Calculated properties

transition-state theory on rev-vdW-DF2 with r2SCAN+rVV10's prefactor run on lone Co ad-atom directly on GaN(10-10), with no layer in between (remark: the same calculation in r2SCAN+rVV10 missed its lab check on barriers; assumes that the spin changes freely along the path; functionals disagree on its spin) finished: single-path hopping rate in the second most favorable direction at 25 °C = 2.4e-11 s⁻¹, single-path hopping rate in the second most favorable direction at 100 °C = 1.2e-06 s⁻¹, single-path hopping rate in the second most favorable direction at 250 °C = 0.26 s⁻¹, single-path hopping rate in the second most favorable direction at 400 °C = 230 s⁻¹